Task: estimate the r2SCAN result for ScAgO (P4/nmm).
Answer: B_0 85 GPa